Calculated properties

We ran r²SCAN on IrRhTiZn (F-43m) and found that its bulk modulus is 231 GPa.
We ran r²SCAN on Co7Mn9 (Pm-3m) and found that its bulk modulus is 172 GPa.
When ScMgPdGa (F-43m) is calculated with r²SCAN, the bulk modulus is 93 GPa.
We ran r2SCAN+rVV10 on BiN2F3 (P21/m) and found that its bulk modulus is 12 GPa.
We ran r²SCAN on ordered LaMg1.5Zn0.5 (R-3m) and found that its bulk modulus is 41 GPa.
We ran r2SCAN+U on MgMnO6Sc2 (R-3) and found that its bulk modulus is 144 GPa.
We ran r2SCAN+rVV10 on C18H32MnN2O8P2 (P-1) and found that its bulk modulus is 19 GPa.
When CaO6V4 (P2_1/m) is calculated with r2SCAN+U, the bulk modulus is 175 GPa.
We ran r²SCAN on CuGaSSe (Cc) and found that its bulk modulus is 77 GPa.
We ran r²SCAN on As6CaO24Ti4 (R-3) and found that its bulk modulus is 61 GPa.
When F6FePd (R-3) is calculated with r2SCAN+U, the bulk modulus is 35 GPa.
We ran r2SCAN+rVV10 on C12H16CdK2N12O16 (C2/m) and found that its bulk modulus is 32 GPa.
When TaWCo6 (P-6m2) is calculated with r²SCAN, the bulk modulus is 230 GPa.
When C17H16N4 (Pc) is calculated with r2SCAN+rVV10, the bulk modulus is 12 GPa.
When Ca2ZnIrO6 (C2/m) is calculated with r²SCAN, the bulk modulus is 152 GPa.
We ran r²SCAN on CuInRhZn (F-43m) and found that its bulk modulus is 148 GPa.
We ran r2SCAN+U on Co2CuF9 (C2) and found that its bulk modulus is 104 GPa.
When AlSrZn (C2/m) is calculated with r²SCAN, the bulk modulus is 40 GPa.
When As2BaCr2 (I4/mmm) is calculated with r²SCAN, the bulk modulus is 55 GPa.
When As2F12Pd (P-1) is calculated with r2SCAN+rVV10, the bulk modulus is 21 GPa.
We ran r²SCAN on AlMgPd2 (P4/mmm) and found that its bulk modulus is 137 GPa.
When Ga4Ni2RuSr (R-3m) is calculated with r²SCAN, the bulk modulus is 88 GPa.
We ran r2SCAN+rVV10 on AsAuSr (P-6m2) and found that its bulk modulus is 66 GPa.
When In8La2Pd (P4/mmm) is calculated with r²SCAN, the bulk modulus is 61 GPa.